Simulation summary

compound; system; functional; remark; computed mean energy of the lowest minority-spin Sb p level in the gap (above the valence band edge) [eV]; computed bottom of the lowest minority-spin Sb p level in the gap (above the valence band edge) [eV]; computed top of the lowest minority-spin Sb p level in the gap (above the valence band edge) [eV]; filling of the lowest minority-spin Sb p level in the gap [%]; share on Sb of the lowest minority-spin Sb p level in the gap [%]
4H-SiC (P63mc) doped with antimony to 3.0×10²¹ cm⁻³ (6.25% of the carbon sites); dopants: neutral and periodic, site: hexagonal, neighbors: 4 Si, lattice: undoped r2SCAN, site symmetry: 3m, SOC: off; DFT (r2SCAN); "not checked against measurements; another form is close in energy, and other methods may prefer it; the valence band edge is ill-defined"; 0.040; -0.22; 0.33; 100; 37